[r²SCAN+D3(BJ)] BaCu₂O₂ (barium copper oxide) in I4₁/amd, [100], [001] shear strain component = +1.5%: theoretical minimum vertical band gap = 1.589 eV